Simulation summary

formula  method  valence offset (film less substrate) [eV]  conduction offset (film less substrate) [eV]
Fm-3m CaO(100) on Ia-3 In2O3(100)  r2SCAN+rVV10 with HSE06 band edges  1.05  3.76